Computed values

Crystal, Space group, Case, Functional, Largest local magnetic moment (spin contribution) [Bohr magnetons], Energy relative to the ferromagnetically initialized configuration [meV per V atom]
MgV₂ZrO₆, R3, "collinear AFM, moments changing sign from one (10-10) plane to the next", r²SCAN, 1.793, -3.71